Calculated properties

| formula | symmetry | case | method | calculated band gap [eV] |
|---|---|---|---|---|
| SnGeSi$_{4}$ | Imm2, orthorhombic | - | HSE03 | 0.70 |
| ordered Ga$_{0.5}$Al$_{0.5}$N | P3m1, trigonal | (0001)-plane biaxial strain: -1% | HSE06@PBE | 3.78 |